Computed values

gas-phase reaction InH2(NHtBu) → InH2 + NHtBu by PBE0-D3(BJ) => In-N bond distance to the departing ligand in the reactant complex 2.016 angstrom, Σ(Wiberg-Mayer bond orders) to the leaving ligand 1.04, relaxed force constant of the bond that breaks 294 N/m, QTAIM charge of the leaving ligand in the reactant -0.53 e, De to unrelaxed fragments 304 kJ mol⁻¹
surface reaction AlF₃_ads → AlF₂_ads + F_ads on single-crystal W(110) by r²SCAN+rVV10//rev-vdW-DF2 (remark: the same calculation in rev-vdW-DF2 missed its lab check) => forward barrier Ea,fwd, referenced to the adsorbed reactant 0.60 eV, apparent activation energy relative to the gas-phase reactant -1.75 eV
PtSi (#62), P(Pt) by DFT (PBEsol) (remark: the crystal distorts easily, so it may depend on the cell) => Ω_rel (supercell size: 192 sites) 3.2 Å^3, minimum interatomic distance between the defect atom and Si 2.30 angstrom, displacement of the P defect atom from its site center 0.51 angstrom, Bader charge on the P point-defect atom -0.90 e
2×1-reconstructed clean Si(001) surface at −1.5% biaxial in-plane strain, reaction S (adatom) + Si (top layer) → S (top layer) + Si (adatom) (incorporation of an adatom), slab model with a 2.29 nm² lateral cell by RPBE//r²SCAN+rVV10 (remark: not checked against measurements) => incorporation energy, with negative values meaning that incorporation is favored 0.58 eV
amorphous SiO₂ with 4.1 Si-CH₃ groups/nm², Cl atom (bonded to C of the surface) of reacted Cl2 (split into CH3Cl (with CH3 from the slab, with no bond to the surface) and Cl (on Si)), adsorbed at a surface density of 0.69 × 10¹⁴ per cm² by r²SCAN ΔSCF on r²SCAN+rVV10 geometries (remark: not checked against measurements; one small patch, and a learned potential made the glass; other products may be lower) => ΔEB(Cl 2p3/2) relative to Cl-bound Cl in Cl₂ gas -2.89 eV, ΔBE_initial(Cl 2p3/2) vs Cl bonded to Cl in gas-phase Cl₂ -1.93 eV, screening contribution to the Cl 2p3/2 binding energy shift vs. Cl bonded to Cl in gaseous Cl₂ -0.96 eV
a-Ga-Zn-O (cation ratio Ga:Zn = 5:1), Ga atom (bonded to 4 O; 3.95 Å from the defect) at an O vacancy holding one H (charge +1; as H on metal; the missing O was bonded to 3 Ga; nearest metals Ga at 2.0 Å, Ga at 2.4 Å, Ga at 2.5 Å, Ga at 3.1 Å and Zn at 3.5 Å) by DFT (r2SCAN) (remark: not checked against measurements; a learned potential made the glass; without the cell's charged background, about 0.2 eV higher per unit of positive charge; with the core hole its sign may differ) => ΔEB(Ga 1s, initial state) with respect to the pristine-film Ga average -0.22 eV, initial-state Ga 1s core-level shift (CLS) from the same atom's binding energy in the pristine structure -0.04 eV
normal Si-O bond near the amorphous SiO₂/amorphous InGaZnO₄ interface (model 2), 2.1 Å into the amorphous SiO2 from interface 1, total charge 0, reaction: Si-O + a free H atom → Si• + H-O by r²SCAN+rVV10 (remark: one path at one site in one model; an end point may not be fully relaxed; a higher saddle may be missing; more than one step, with one saddle converged; not checked against measurements) => forward activation energy 0.83 eV
a-InGaZnO₄ obtained at a quenching rate of 3 K ps⁻¹, O atom (bonded to 1 In and 2 Ga; 2.28 Å from the defect) at an O vacancy (charge 0; the missing O was bonded to 2 In, 1 Ga and 1 Zn; nearest metals Ga at 1.5 Å, Zn at 1.8 Å, In at 2.0 Å, In at 2.5 Å and Zn at 3.3 Å) by HSE06 on r²SCAN geometries (remark: such values missed their lab check; a learned potential made the glass) => C_Q (e²qQ/h) of ¹⁷O 5.00 MHz
Si nitride Si-N bond cleavage by F⁻ (SiF₃-N(SiH₃)₂ cluster, water as solvent), explicit solvation by 3 further H2O, 1 mol dm⁻³ etchant, by an associative mechanism by ωB97M-V/C-PCM//B3LYP-D4 (remark: this method missed its lab check; ωB97M-V's Si-N barriers are far below those from measured etch rates) => effective activation Gibbs energy at 25 °C (maximum rise above the lowest preceding minimum, reactants included) 60.2 kJ mol⁻¹, log10 of the pseudo-first-order Eyring rate constant per bond in s⁻¹ at 25 °C and 1 mol/L etchant 2.3
SeEt2 adsorbed on bare Cu(111), not dissociated, surface concentration 1.14E14 cm-2 by rev-vdW-DF2 (remark: the same calculation in r2SCAN+rVV10 missed its lab check) => electronic adsorption energy ΔE_ads, exothermic negative -1.06 eV
F-covered bixbyite In₂O₃(111) with 10.1 F atoms per nm², etch step *InF4 + *O + HF(g) + HF(g) → *InF4-F + *O-H + HF(g) (HF splitting its H-F bond over InF4 and O, with a second HF as the proton's relay), periodic surface cell, 1.78 nm² in area by r²SCAN+rVV10 (remark: other bonds change too; the surface has many forms, and lower ones may exist) => ZPE correction to the co-adsorption energy of the two molecules in the pre-reaction state 0.09 eV
the aqueous cleavage of the Si-Ge bond of SiF3-GeH3 (a cluster model of SiGe) by water, 3 further explicit waters, in pure water, associative path by ωB97M-V/C-PCM//B3LYP-D4 (remark: this method missed its lab check) => Gibbs energy change ΔG for forming the prereaction complex from the separated reactants at 25 °C 22.0 kJ mol⁻¹, ΔG‡(TS1) vs. separated reactants (Si–O formation + H transfer, 25 °C) 52.1 kJ mol⁻¹, G(adduct intermediate) − G(separated reactants) at 25 °C 26.7 kJ mol⁻¹, free energy at 25 °C of the transition state TS2 for Si–Ge cleavage with 2-fold H transfer relative to the reactants at infinite separation 86.2 kJ mol⁻¹, G(product complex) − G(separated reactants) at 25 °C -58.0 kJ mol⁻¹